Relaxed structures from a DFT study of the etch step *Al + *OH + HF(g) → *Al-F + H2O(g) (HF turning OH into H2O) on hydroxylated α-Al2O3(0001), with 5.1 terminal OH and 5.1 bridging OH per nm²

They can include metastable forms and reference structures, such as a clean host or a free molecule. Learned potentials proposed many of the starting structures, and made any amorphous part.

A slab (Al56FH27O97), relaxed in r2SCAN+rVV10 with the first 56 atoms held:
181
Lattice="12.5758 0 0 -6.2879 10.891 0 0 0 25" pbc="T T F"
H 12.078 0.426 6.001
H 7.579 1.984 6.002
H 3.086 3.545 6.004
H -1.402 5.098 6.001
H 6.686 6.653 6.001
H 2.189 8.203 6
H -2.3 9.76 6
O 7.993 1.371 6.608
O 3.509 2.935 6.607
O -0.982 4.489 6.608
O 7.103 6.043 6.608
O 2.608 7.594 6.608
O -1.886 9.149 6.608
O 6.199 10.703 6.608
H 1.772 1.181 8.071
H 9.855 2.739 8.071
H 5.36 4.297 8.069
H 0.868 5.855 8.068
H -3.622 7.409 8.069
H 4.464 8.963 8.069
H -0.028 10.52 8.068
Al 7.934 1.521 8.303
Al 3.443 3.078 8.303
Al -1.048 4.633 8.303
Al 7.036 6.189 8.303
Al 2.545 7.744 8.303
Al -1.947 9.3 8.302
Al 6.138 10.855 8.303
O 1.209 1.086 8.858
O 9.293 2.642 8.858
O 4.803 4.198 8.859
O 0.311 5.755 8.858
O -4.18 7.31 8.858
O 3.904 8.866 8.857
O -0.588 10.422 8.857
O 10.981 0.625 9.012
O 3.784 1.529 9.037
O 6.489 2.181 9.012
O -0.707 3.085 9.038
O 1.997 3.737 9.011
O 7.378 4.64 9.038
O -2.493 5.293 9.012
O 2.887 6.196 9.038
O 5.591 6.848 9.012
O -1.605 7.752 9.038
O 1.1 8.405 9.012
O 6.479 9.307 9.038
O -3.392 9.96 9.012
O 1.988 10.864 9.038
Al 5.336 1.127 9.858
Al 0.844 2.683 9.858
Al 8.929 4.239 9.858
Al 4.438 5.794 9.858
Al -0.054 7.351 9.858
Al -4.545 8.906 9.858
Al 3.539 10.462 9.858
Al 2.732 0.521 10.203
Al 10.817 2.076 10.203
Al 6.325 3.632 10.203
Al 1.834 5.188 10.202
Al -2.658 6.745 10.202
Al 5.427 8.3 10.203
Al 0.936 9.855 10.202
O 4.305 0.079 11.097
O 6.746 0.548 11.127
O 9.608 0.965 11.141
O -0.187 1.635 11.098
O 2.254 2.104 11.128
O 5.116 2.52 11.14
O 7.898 3.191 11.099
O 10.339 3.66 11.129
O 0.624 4.075 11.14
O 3.407 4.747 11.097
O 5.848 5.216 11.129
O 8.709 5.631 11.14
O -1.086 6.303 11.097
O 1.356 6.772 11.127
O 4.218 7.187 11.14
O 6.999 7.859 11.098
O -3.136 8.328 11.128
O -0.274 8.744 11.139
O 2.509 9.414 11.097
O 4.95 9.884 11.129
O -4.765 10.299 11.141
Al 12.561 0.005 11.956
Al 8.069 1.559 11.954
Al 3.578 3.116 11.954
Al -0.914 4.673 11.953
Al 7.171 6.228 11.954
Al 2.679 7.784 11.953
Al -1.811 9.34 11.954
Al 5.406 1.031 12.461
Al 0.913 2.588 12.463
Al 8.998 4.141 12.461
Al 4.507 5.698 12.462
Al 0.016 7.255 12.46
Al -4.476 8.811 12.462
Al 3.61 10.366 12.462
O 8.359 0.07 13.275
O 11.221 0.489 13.291
O 1.085 0.957 13.32
O 3.867 1.627 13.273
O 6.731 2.043 13.287
O 9.172 2.513 13.325
O -0.628 3.182 13.278
O 2.238 3.601 13.287
O 4.68 4.069 13.319
O 7.462 4.737 13.28
O -2.255 5.155 13.288
O 0.188 5.624 13.317
O 2.969 6.293 13.276
O 5.832 6.711 13.289
O 8.273 7.179 13.32
O -1.523 7.852 13.273
O 1.34 8.266 13.285
O 3.782 8.735 13.318
O 6.562 9.407 13.277
O -3.151 9.824 13.288
O -0.709 10.291 13.319
Al 2.658 0.515 14.218
Al 10.743 2.07 14.223
Al 6.249 3.625 14.219
Al 1.759 5.182 14.221
Al -2.729 6.741 14.214
Al 5.353 8.296 14.22
Al 0.862 9.847 14.22
Al 8.14 1.459 14.553
Al 3.647 3.021 14.552
Al -0.845 4.578 14.552
Al 7.239 6.135 14.554
Al 2.75 7.688 14.552
Al -1.742 9.246 14.554
Al -6.234 10.803 14.558
O 6.985 0.411 15.404
O 9.691 1.057 15.382
O 2.494 1.967 15.398
O 5.196 2.612 15.375
O -1.998 3.53 15.416
O 0.703 4.172 15.374
O 6.089 5.079 15.407
O 8.793 5.73 15.384
O 1.597 6.637 15.406
O 4.3 7.281 15.377
O -2.896 8.192 15.404
O -0.193 8.837 15.379
O 5.19 9.749 15.408
O -4.683 10.394 15.378
O -1.211 6.177 15.548
O -0.308 1.509 15.577
O 7.767 3.05 15.569
O 3.282 4.612 15.569
O 6.876 7.727 15.566
O 2.38 9.283 15.55
O -2.108 10.838 15.566
Al 5.54 1.068 16.118
Al 1.058 2.632 16.121
Al 9.118 4.172 16.093
Al 4.642 5.736 16.119
Al 0.15 7.291 16.117
Al -4.34 8.849 16.118
Al 3.741 10.398 16.12
H -1.767 6.093 16.339
H 11.702 1.415 16.361
H 7.219 2.935 16.363
H 2.735 4.499 16.365
H 6.32 7.624 16.357
H 1.839 9.182 16.351
H -2.662 10.734 16.357
F 9.016 4.216 17.744
O 5.485 1.23 17.809
O 1.069 2.832 17.808
O 4.592 5.896 17.811
O 0.042 7.411 17.809
O -4.401 9.002 17.811
O 3.631 10.492 17.811
H 5.932 0.651 18.424
H 1.478 2.229 18.427
H 4.976 5.273 18.427
H 0.443 6.798 18.423
H -3.973 8.416 18.432
H 4.06 9.897 18.424
